Calculated properties

compound & symmetry & system & theory & remark & result \\
\hline
α-As2Te3 & C2/m & Te on As's site, site 4i at 0.12 0 0.44, in the growth that favours it most & r2SCAN+rVV10 with HSE06 band edges & further charges may be stable & charge-state +1 formation energy (E$_{F}$ at the VB maximum) 0.06 eV \\
PdIr2F9 & P321 & - & r2SCAN meta-GGA & - & Pd RMS displacement per axis at 298 K 0.102 angstrom; Ir RMS displacement per axis at 298 K 0.082 angstrom; F RMS displacement per axis at 298 K 0.127 angstrom \\
Na$_{3}$NpO$_{4}$(OH)$_{2}$ & Fdd2 & p-type carriers & r2SCAN + spin-orbit coupling & The undoped crystal's own electrons and holes change the coefficient by 10 μV/K or more up to 10¹⁸ per cm³ at 900 K, and the second set's often at heavier doping and lower temperature too. Those values hang on the gap, and on giving electrons and holes the same relaxation time. r2SCAN usually makes a gap too narrow. HSE06 gives these bands a gap of 3.14 eV; The holes are so heavy that they may hop rather than move in bands, which the calculation assumes & maximum power factor divided by relaxation time at 600 K 4.3 ×10¹⁰ W/(m K² s) \\
V$_{6}$IrAl & Amm2 & Mössbauer signal from 193Ir nuclei & r2SCAN meta-GGA & - & quadrupole splitting (QS) at the Ir site -0.94 mm/s; V$_{zz}$ at the Ir nucleus -5.91 ×10²¹ V/m²; asymmetry parameter of the electric field gradient at Ir 0.46 \\
BaSr$_{2}$Te$_{3}$ & P$\bar{3}$m1 & - & HSE06 + spin-orbit coupling & - & intrinsic carrier concentration n$_{i}$ at T = 900 K 2e+14 cm^-3 \\
CrTiSe$_{3}$ & P2$_{1}$/m & - & r2SCAN + spin-orbit coupling & - & MAE/V 0.18 MJ/m³; MCA energy 0.057 meV per magnetic atom; anisotropy field 0.99 T; magnetic hardness parameter 1.05; upper bound on (BH)_max 40 kJ/m³ \\
BiAsSe$_{3}$ & P2$_{1}$/m & - & HSE06 + spin-orbit coupling & - & intrinsic conductivity per unit relaxation time (σ/τ) along the best-conducting principal axis at T = 300 K 1.1e-05 ×10¹⁸ per Ω m s; second-largest principal value of intrinsic σ/τ at 300 K 3.7e-06 ×10¹⁸ per Ω m s; σ/τ (no doping, third principal direction, T = 300 K) 1.8e-06 ×10¹⁸ per Ω m s \\
Sr2LaMn2O7 & I4/mmm & - & r2SCAN meta-GGA & - & Curie temp. 271 K; MFA critical temperature T$_{c}$ 425 K; T$_{CW}$ 425 K; magnon energy bandwidth 102 meV; spin-wave stiffness 141 meV Å²; A$_{exch}$ 2.6 pJ/m \\
SrMn2CrF8 & Cmmm & - & r2SCAN + spin-orbit coupling & - & Mn orbital moment for magnetization along the b axis 0.002 μ_B; orbital moment of Mn for c-axis magnetisation 0.002 μ_B; orbital moment of Cr for c-axis magnetisation -0.011 μ_B \\
AgIr(SO$_{4}$)$_{2}$ & C2/m & Mössbauer signal from 193Ir nuclei & r2SCAN meta-GGA & - & quadrupole splitting (QS) at the Ir site 0.83 mm/s; V$_{zz}$ at the Ir nucleus 5.37 ×10²¹ V/m²; asymmetry parameter of the electric field gradient at Ir 0.17 \\
orthorhombic SiP$_{2}$ & Pbam & - & HSE06 + spin-orbit coupling & - & undoped a-axis Seebeck coefficient at 900 K 134 μV/K \\
Sr$_{3}$Te$_{2}$S & P$\bar{3}$m1 & - & HSE06 + spin-orbit coupling & - & S (undoped, 900 K) -471 μV/K \\
Sc$_{3}$Rh$_{2}$Ir & P$\bar{3}$m1 & - & r2SCAN meta-GGA & - & V$_{zz}$ at the Ir nucleus 0.48 ×10²¹ V/m²; asymmetry parameter of the electric field gradient at Ir 0.00; unsigned quadrupole coupling constant (QCC) of Ir 9.51 MHz; Ir NQR frequency ν$_{NQR}$ (highest line) 4.76 MHz \\
Ba$_{2}$Ce$_{2}$O$_{5}$ & C2/m & - & r2SCAN+U shifted to the HSE06 gap & - & calculated onset energy in excess of the band gap E$_{g}$ 0.12 eV; direct absorption onset at α = 10 μm⁻¹ 5.73 eV; direct optical absorption coefficient α at λ = 589 nm 0.00 per μm; limiting efficiency of a 0.5-micrometre-thick solar cell based on the direct absorption spectrum 14.5 % \\
Mn2Pt9In & P4/mmm & - & r2SCAN + spin-orbit coupling & - & orbital moment of Mn for c-axis magnetisation 0.024 μ_B; orbital magnetic moment of manganese with spins along the a axis 0.026 μ_B \\
Cd$_{3}$SeS$_{2}$ & Fdd2 & - & r2SCAN+rVV10 and r2SCAN & - & m* (hole polaron) 1.1 m0 \\